Simulation summary

- plasma-free ALD of Ir metal on Ir(111) by successive pulses of Ir(CH2CHCH2)(CO)3, NH3 and H2, doses: 10 Pa for 2 s then 100 Pa for 10 s then 100 Pa for 10 s, with 5 s purges: a mean-field microkinetic model on r²SCAN+rVV10//rev-vdW-DF2 (worse than guessing on published processes) (remark: this model missed its lab check; the model has no sink for the precursor's carbon, so any that stays limits growth; self-limited growth; growth that counts as self-limited may still rise with the dose) net per-cycle Ir growth at 300 °C 9.0 atoms/nm²
- TiAl3 (I4/mmm, No. 139), free-standing (101) nanofilm (thickness 2.88 nm), D0₂₂ phase, N = 33 layers, Al-terminated both sides, cut at 0.87 Å above the next Al layer, 300 K, j ∥ [1-1-1]: DFT (r2SCAN) (remark: not checked against measurements) G_ball/W 15.3 G₀/nm, ballistic conductance per unit area 0.413 ×10¹⁵ S/m², ballistic conductance per area normalized to the bulk value 0.801, fraction of bulk conductivity at the same constant scattering time 0.659
- reaction Ru(cyclo[C(CH(CH2)(CH3))CHCHC(CH3)CHCH])(chd)* → Ru(chd)* + cyclo[C(CH(CH2)(CH3))CHCHC(CH3)CHCH]* on Ru(10-15), chd: 1,3-cyclohexadiene: harmonic transition-state theory on r²SCAN+rVV10//rev-vdW-DF2 (remark: the same calculation in rev-vdW-DF2 missed its lab check on barriers; an adsorbate's ring lies on the surface, and has nearly left its metal; the barrier may be too low, as DFT didn't follow the whole path) 200 °C forward rate constant, log10(k/s⁻¹) 11.7, 300 °C forward rate constant, log10(k/s⁻¹) 11.9, 400 °C forward rate constant, log10(k/s⁻¹) 12.1
- amorphous gallium zinc oxide with an atomic Ga:Zn ratio of 2:1, O atom (bonded to 3 Ga; 3.22 Å from the defect) at an O vacancy with one H 3.5 Å away (charge -1; as H on metal; the missing O was bonded to 2 Ga and 1 Zn; the metals nearest to the vacant site are Ga at 1.3 Å, Ga at 1.8 Å, Zn at 2.1 Å, Ga at 3.2 Å and Ga at 3.5 Å): DFT (r2SCAN) (remark: such values missed their lab check; a learned potential made the glass; metals trap two of the electrons) nuclear quadrupole coupling constant C_Q of ¹⁷O 5.22 MHz, asymmetry parameter of the nuclear quadrupole interaction 0.71
- SiC (P63mc, No. 186), Na_i at the 90° Si-core Shockley partial in the basal plane, 4H polytype, Burgers vector 1/3⟨1-100⟩, line along ⟨11-20⟩, glide plane (0001), core structure: glide set, with the single-period reconstruction, one defect per 12.3 Å of line: HSE06 on r²SCAN geometries (remark: the same calculation in r2SCAN missed its lab check in Si; the clean core has a lower form, which was corrected for) binding energy to the dislocation in charge state +1 (positive = attractive) 1.89 eV
- ZrSi2 (Cmcm, No. 63), C49, cell axes c < a < b, shear loading in the (010)[001] system with the other stress components held at zero: DFT (r2SCAN) strain normal to the shear plane at 17.5% shear strain 2.9 %, strain normal to the shear plane at 19.2% shear strain 3.6 %, strain normal to the shear plane at 21% shear strain 4.2 %
- Al3Ru2 (I4/mmm, No. 139), Cu diffusion via vacancies, substitutional on the Ru site, paired with V_Ru: PBEsol on r²SCAN geometries (remark: not checked against measurements) impurity–vacancy binding energy (positive if attractive) 0.33 eV
- m-ZrO2, Si-Ge pair (Si_Zr–Ge_Zr), charge -1, spin 1/2, about C1 symmetry, nucleus: Zr with 7 O at 2.05 to 2.27 Å, 3.64 Å from the atom with the most spin: hybrid DFT (HSE06) (remark: this charge is never the stable one; the isotropic part is numerically unsure by about 3 MHz; the isotropic part lacks core polarization) zirconium-91 principal hyperfine coupling (smallest in magnitude) -3.90 MHz, ⁹¹Zr hyperfine interaction tensor eigenvalue of second-largest magnitude -4.35 MHz, ⁹¹Zr principal hyperfine coupling constant of largest magnitude -7.65 MHz
- TiN(111) with a full NH adlayer extending the nitrogen sublattice, N atom (in C7H13N2Ti; bonded to 2 C and Ti; accepting an H bond from N) of the adsorbed product of the step N-Ti(C5H5)(NMe2)2* + NH3 → N-Ti(C5H5)(NH2)(NMe2)* + HNMe2 (earlier: TiCp(NMe2)3 binds at N-H and loses NMe2 as HNMe2), adsorption density 1.08 nm⁻²: r²SCAN ΔSCF on r²SCAN+rVV10 geometries (remark: its lab check passed, but had no case like this; an idealized termination; the product may have lower forms) initial-state component of the N 1s binding energy shift with respect to the substrate line 0.01 eV
- vapor-phase conversion of SnH3(CH3) and AlH3 into SnH4 and AlH2(CH3) by exchange of ligands: ωB97M-V//ωB97X-D3(BJ) (remark: not checked against measurements) Δ‡H at 298 K (singlet PES, referenced to separated reactants) 43.8 kJ/mol
- amorphous In2O3 (a-In2O3), H atom (of a hydroxyl; nearest O at 1.027 and 1.44 Å; its O has In at 2.11 Å (which has 5 O), In at 2.25 Å (4 O), In at 2.46 Å (5 O)) at interstitial H (charge -1; as a hydroxyl; nearest metals In at 2.5 Å, In at 2.7 Å, In at 2.8 Å, In at 2.9 Å and In at 2.9 Å): LAK on r²SCAN geometries (remark: such values missed their lab check, which had only other elements; a learned potential made the glass; it may ionize in a larger cell; metals trap two of the electrons, and in HSE06 such forms are almost never as stable as charge +1; includes a lasting rearrangement of the glass) ²H QCC (C_Q) 0.134 MHz, asymmetry parameter of the nuclear quadrupole interaction 0.08
- rutile SnO2 (P42/mnm, No. 136), Sn-site Ga (Ga_Sn), charge state -1: PBEsol (partly with r²SCAN force constants) + T-matrix (remark: not checked against measurements; the defect's scattering is probably a little low; a charged defect's resonance can depend on the cell's size) lowest resonance frequency of phonon scattering from scattering phase shifts, sharp and broad resonances alike 3.9 THz